Simulation summary

Cs2SnS2O8 [R-3m] by DFT (r2SCAN) → mean electronic relative permittivity 3.012, long-wavelength refractive index (mean over directions) 1.735, birefringence (extraordinary less ordinary index) -0.093
BaSrMgB2S6 [Cm] by DFT (r2SCAN) → mean electronic relative permittivity 4.679, long-wavelength refractive index (mean over directions) 2.163
monoclinic Ca2Hf3O8 [C2/m] by SOGGA → mean electronic relative permittivity 3.865, long-wavelength refractive index (mean over directions) 1.966
CsLiI2 [P4/nmm], +3% uniaxial strain along [001] by GAM → mean electronic relative permittivity 2.984, long-wavelength refractive index (mean over directions) 1.727, birefringence (extraordinary less ordinary index) -0.040
cubic Na8Se3S [Pm-3m] by DFT (PBEsol) → mean electronic relative permittivity 3.868, mean lattice thermal conductivity at 300 K 3.269 W/(m K), mean lattice thermal conductivity at 300 K with a single isotope of each element 3.294 W/(m K), long-wavelength refractive index (mean over directions) 1.967, birefringence (extraordinary less ordinary index) 0.000
monoclinic Al2SiGeP2 [Cm] by DFT (r2SCAN) (remark: doubtful) → mean electronic relative permittivity 9.354, long-wavelength refractive index (mean over directions) 3.058
tetragonal Be2Zn3S4Se [I-4m2], +2.4% shear strain between [100] and [001] by r²SCAN+D3(BJ)-ATM → mean electronic relative permittivity 5.375, long-wavelength refractive index (mean over directions) 2.318
Ba4Zn2AsP3 [Cm] by DFT (PBEsol) (remark: doubtful) → mean electronic relative permittivity 10.43, long-wavelength refractive index (mean over directions) 3.230